Simulation summary

At the r2SCAN+U level, Mn3OF6 in P1, No. 1 shows an effective density of valence states at 300 K of 2.3e+20 per cm³, a distance to the next valence band of its spin of 0.21 eV and a distance to the valence top of the other spin of 1.94 eV.
According to r2SCAN+U, MnInAlF6 in P312, No. 149 has an effective density of valence states at 300 K of 6.3e+19 per cm³, a distance to the next valence band of its spin of 0.50 eV and a distance to the valence top of the other spin of 0.26 eV.
According to r2SCAN, CaLa2IrO6 in P2_1/c, No. 14 has an effective density of valence states at 300 K of 4.8e+20 per cm³, a distance to the next valence band of its spin of 0.00 eV and a distance to the valence top of the other spin of 0.17 eV.
At the r2SCAN+rVV10 level, K3GdBr3Cl3 in R3 shows an effective density of valence states at 300 K of 8.1e+20 per cm³, a distance to the next valence band of its spin of 0.00 eV and a distance to the valence top of the other spin of 0.05 eV.
According to r2SCAN+U+rVV10, SrPbMn2Cl8 in I-4m2, No. 119 has an effective density of valence states at 300 K of 7.9e+19 per cm³, a distance to the next valence band of its spin of 0.27 eV and a distance to the valence top of the other spin of 0.31 eV.
According to r2SCAN+U, BiMnFeAmO6 in P2_1, No. 4 has an effective density of valence states at 300 K of 1.8e+21 per cm³, a distance to the next valence band of its spin of 0.00 eV and a distance to the valence top of the other spin of 0.96 eV.
According to r2SCAN+U, Sr2DyMoO6 in P2_1/c, No. 14 has an effective density of valence states at 300 K of 1.3e+20 per cm³, a distance to the next valence band of its spin of 0.00 eV and a distance to the valence top of the other spin of 1.85 eV.
According to r2SCAN+U, LiCaWF8 in I-4, No. 82 has an effective density of valence states at 300 K of 1.4e+21 per cm³, a distance to the next valence band of its spin of 2.33 eV and a distance to the valence top of the other spin of 2.42 eV.
At the r2SCAN level, Ce2Hf2O5Se2 in I4/mmm shows an effective density of valence states at 300 K of 1.2e+20 per cm³, a distance to the next valence band of its spin of 0.01 eV and a distance to the valence top of the other spin of 1.52 eV.
According to r2SCAN+rVV10, Rb3GdI6 in C2 has an effective density of valence states at 300 K of 2.9e+20 per cm³, a distance to the next valence band of its spin of 0.00 eV and a distance to the valence top of the other spin of 0.03 eV.
According to r2SCAN, Cs2CuF8 in C2/m, No. 12 has an effective density of valence states at 300 K of 1.5e+21 per cm³, a distance to the next valence band of its spin of 0.64 eV and a distance to the valence top of the other spin of 0.52 eV.
At the r2SCAN+U level, BiCrTaO6 in Cmm2, No. 35 shows an effective density of valence states at 300 K of 8.1e+19 per cm³, a distance to the next valence band of its spin of 0.54 eV and a distance to the valence top of the other spin of 0.24 eV.
At the r2SCAN+rVV10 level, C12H10CuN12 in P-1, No. 2 shows an effective density of valence states at 300 K of 2.6e+20 per cm³, a distance to the next valence band of its spin of 0.17 eV and a distance to the valence top of the other spin of 0.04 eV.
According to r2SCAN+U, TlMnAlF6 in P312, No. 149 has an effective density of valence states at 300 K of 5.8e+20 per cm³, a distance to the next valence band of its spin of 0.00 eV and a distance to the valence top of the other spin of 1.21 eV.
At the r2SCAN+rVV10 level, C10H16CoN2O4S4 in P2_1/c, No. 14 shows an effective density of valence states at 300 K of 4.4e+20 per cm³, a distance to the next valence band of its spin of 0.00 eV and a distance to the valence top of the other spin of 0.16 eV.
At the r2SCAN+U level, K2HgUCl6 in R3, No. 146 shows an effective density of valence states at 300 K of 2.1e+20 per cm³, a distance to the next valence band of its spin of 0.03 eV and a distance to the valence top of the other spin of 0.28 eV.